Simulation summary

a (11-20)-oriented Al4N3P surface in P3m1 (8.2-Å-thick slab) was studied in r2SCAN, where its ionization energy equals 4.59 eV.
NbSe2Br2 in C2/m was studied in GW (G0W0@PBEsol), where its theoretical band gap equals 1.23 eV.
The (11-20) surface of TiS in P-6m2 (9.8 Å film) was studied in r²SCAN+rVV10 (remark: doubtful: it includes the strain energy of another functional's geometry), where its surface energy equals 2.01 J/m2.
Within PBE, a (100)-oriented TiAg surface in P4/nmm (4.3-Å-thick slab) (remark: doubtful: it includes the strain energy of another functional's geometry) is found to have a surface energy of 1.60 J/m2.
Within PET-MAD-S 1.6 (machine-learned potential), AlIn2Ga5As8 in I-4m2 is found to have a bulk modulus of 61 GPa.
Within LDA, a (110)-oriented BaSrCa8 surface in P4/m (12.4-Å-thick slab) is found to have a theoretical band gap of 0.00 eV.
Within PET-MAD-S 1.6+D3(BJ) (machine-learned potential), Ag4Mg2Ge2Te5S3 in P1 is found to have an energy of formation of -0.43 eV/atom.
Within r2SCAN, In substituting for Sn in AgCu2Sn in P-6m2 (1 out of 8) is found to have a density of states within about 0.4 eV of the Fermi level of 0.388 states/eV per atom.